First-principles data

Ni5PdAl2 (P4/mmm, No. 123), neutral aluminum vacancy, aluminum-rich environment | DFT (r2SCAN) | E_form 3.50 eV
Cu2(SeO2)(SeO4)2(01-1) (P1, No. 1) | r2SCAN+U+rVV10 (remark: may be polar) | surface energy σ 0.27 J m-2